CaRhSn in P4/nmm by PBEsol -> volume per atom 22.6 Å³/atom